DFT results

[r2SCAN] Y2SeOF2 [P4mm, no. 99]: highest Γ-point phonon frequency of the simulation cell = 555.2 1/cm
[HSE06] ordered Mg0.25Cd0.25Zn0.5Se0.5S0.5 [C2, no. 5]: highest Γ-point phonon frequency of the simulation cell = 349.6 1/cm, mixing energy relative to MgCdZn2Se4 and MgCdZn2S4 in the I-42m structure = 4.553 meV atom⁻¹
[SevenNet-0 (machine-learned potential)] HfTiN2S [I4mm, no. 107]: highest Γ-point phonon frequency of the simulation cell = 735.2 1/cm
[HSE06+D3] ordered HgTeSe1.5S0.5 [Cm, no. 8]: highest Γ-point phonon frequency of the simulation cell = 320.6 1/cm
[r2SCAN] Pb3SnSe4 [C2/m]: highest Γ-point phonon frequency of the simulation cell = 143.7 1/cm
[HSE06] GaIn2BP4 [Pm, no. 6]: highest Γ-point phonon frequency of the simulation cell = 673.8 1/cm
[EAM (force field)] NiPtAu2 [P2/m, no. 10]: highest Γ-point phonon frequency of the simulation cell = 186.2 1/cm, mixing energy relative to PtAu and NiAu in the R-3m structure = -15.14 meV atom⁻¹
[SevenNet-l3i5 (machine-learned potential)] SrLaAu2Sn2 [C2/m]: highest Γ-point phonon frequency of the simulation cell = 140.7 1/cm